Simulation summary

optB88-vdW gives CsSnI$_{2}$Cl [#123] a bulk modulus of 19 GPa.